Ca2CuIn [P4/mmm, no. 123], using the Ca2AgIn cell parameters; r2SCAN; average nearest-neighbor distance: 3.212 angstrom; average Cu-site bond length (8 nearest neighbors): 3.150 angstrom
scandium niobate [F-43m, no. 216], using the AlNbO4 cell parameters; r2SCAN; average nearest-neighbor distance: 1.771 angstrom; average Sc-site bond length (4 nearest neighbors): 1.821 angstrom
Lu3GeS2 [P-3m1], on the lattice of Sc3GeS2; r2SCAN; average nearest-neighbor distance: 2.653 angstrom; average Lu-site bond length (6 nearest neighbors): 2.664 angstrom
AuAlSSe [Pm, no. 6], using the InAlSSe cell parameters; r2SCAN+D3(BJ); average nearest-neighbor distance: 2.358 angstrom; average Au-site bond length (4 nearest neighbors): 2.726 angstrom
GaAl3As2Bi2 [P3m1], on the lattice of GaAl3As2Sb2; r2SCAN; average nearest-neighbor distance: 2.508 angstrom; average Bi-site bond length (4 nearest neighbors): 2.649 angstrom
BaMgAl [I4/mmm], +2% uniaxial strain along [110], other dimensions held; r2SCAN; average nearest-neighbor distance: 3.159 angstrom; shortest Ba–X distance (X in the first shell): 3.668 angstrom; maximum first-shell Ba–neighbour separation r_max: 4.305 angstrom
MgSn2 [R32, no. 155], using the MgIn2 cell parameters; r2SCAN; average nearest-neighbor distance: 3.185 angstrom; average Sn-site bond length (12 nearest neighbors): 3.254 angstrom
Ni3Co [Pm-3m], on the lattice of Ni3Sn; r2SCAN; average nearest-neighbor distance: 2.608 angstrom; average Co-site bond length (12 nearest neighbors): 2.608 angstrom